Ti<sub>2</sub>MoPd (space group Fm-3m, cubic), (110) facet, slab thickness = 4.4 Å
functional: PET-MAD-S 1.6 (machine-learned potential)
surface energy σ: 2.35 J/m^2

Ru<sub>2</sub>PtAl<sub>3</sub> (space group Cmmm, orthorhombic), (010) facet, slab thickness = 12.6 Å
functional: optPBE-vdW
remark: doubtful: it includes the strain energy of another functional's geometry
surface energy σ: 2.34 J/m^2

Nb<sub>3</sub>AsP<sub>2</sub> (space group Fdd2, orthorhombic), (010) facet, slab thickness = 3.6 Å
functional: BEEF-vdW
remark: doubtful: it includes the strain energy of another functional's geometry
surface energy σ: 2.00 J/m^2

FePt<sub>2</sub> (space group P6<sub>3</sub>/mmc, hexagonal), (10-10) facet, slab thickness = 14.9 Å
functional: HSEsol
remark: doubtful: it includes the strain energy of another functional's geometry
surface energy σ: 1.98 J/m^2

La5Se4S (space group I4/mmm), (110) surface, 9.0 Å film
functional: HSE06 hybrid DFT
remark: doubtful: it includes the strain energy of another functional's geometry
surface energy σ: 0.47 J/m^2

KSrSb (space group P63/mmc), (10-10) surface, 15.0 Å film
functional: SCAN+rVV10
remark: doubtful: it includes the strain energy of another functional's geometry
surface energy σ: 0.99 J/m^2

La<sub>5</sub>IrGa<sub>2</sub> (space group Pbam, orthorhombic), (010) facet, slab thickness = 18.1 Å
functional: r2SCAN meta-GGA
surface energy σ: 0.83 J/m^2

PbO2 (space group Pnma), (001) surface, 14.1 Å film
functional: SevenNet-0 (machine-learned potential)
remark: doubtful: the cells may differ in a second way, such as a distortion that only some of them made, so their differences needn't come from the stated change
surface energy σ: 0.74 J/m^2